Computed values

## Rb3AlF6 [I4/m], neutral Cu interstitial, 30-atom cell
hybrid DFT (HSE06) results
remark: doubtful
computed maximum bandgap in the neighbourhood of the Fermi energy: 2.123 eV
M_tot per cell: 1 Bohr magnetons
largest local magnetic moment (spin contribution): 0.272 Bohr magnetons

## CrGa3 [P42/mnm, no. 136], Ga_Cr⁰, 32-atom host supercell
DFT (LDA) results
remark: doubtful
M_tot per cell: 0.000 Bohr magnetons
largest local magnetic moment (spin contribution): 0.000 Bohr magnetons

## CoNiInSb [Pmma, no. 51], Co_In⁰, 32-atom host supercell
DFT (PBEsol) results
mean density of states in a window of roughly ±0.4 eV centred on EF: 0.772 states/eV per atom
electron spin polarization in an energy window around EF: -34.41 %
M_tot per cell: 8.281 Bohr magnetons
largest local magnetic moment (spin contribution): 1.941 Bohr magnetons

## Pt5Ag4 [I4/mmm]
DFT (r2SCAN) results
enthalpy of formation: 0.00 eV/atom

## (10-10) YCoGa surface [P-62m, no. 189], film thickness 17.9 Å
DFT (PBEsol) results
mean density of states in a window of roughly ±0.2 eV centred on EF: 0.817 states/eV per atom

## (110) CaY8 surface [I4/mmm, no. 139], film thickness 22.6 Å
DFT (r2SCAN) results
mean NN distance: 3.497 Å
z_max − z_min of the slab's atomic positions: 20.31 Å
shortest nearest-neighbor distance: 3.405 Å

## (110) Ta3W2Mo surface [P4/mmm, no. 123], film thickness 9.1 Å
DFT (r2SCAN) results
mean density of states in a window of roughly ±0.2 eV centred on EF: 0.827 states/eV per atom

## PuNiC2 [Amm2], (010) surface, 6.8 Å film
rVV10 results
mean density of states in a window of roughly ±0.2 eV centred on EF: 1.417 states/eV per atom
electron spin polarization in an energy window around EF: 68.45 %
largest local magnetic moment (spin contribution): 4.610 Bohr magnetons

## (100) Zr2Rh2Ag surface [P4/mbm, no. 127], film thickness 7.5 Å
WC results
remark: doubtful
mean density of states in a window of roughly ±0.2 eV centred on EF: 0.915 states/eV per atom

## reidite (ZrSiO4) [I41/a], C substituting for O, 1 in 16
DFT (LDA) results
M_tot per cell: 2 Bohr magnetons
largest local magnetic moment (spin contribution): 0.714 Bohr magnetons

## NiZnAl4 [Fddd, no. 70], Fe_Al, 1 of 16 replaced
DFT (PBEsol) results
mean density of states in a window of roughly ±0.4 eV centred on EF: 0.393 states/eV per atom
electron spin polarization in an energy window around EF: -12.24 %
M_tot per cell: 2.54 Bohr magnetons
largest local magnetic moment (spin contribution): 2.522 Bohr magnetons

## K4H3F [I4/mmm, no. 139]
hybrid DFT (HSE06) results
cell volume per atom: 21.7 A^3/atom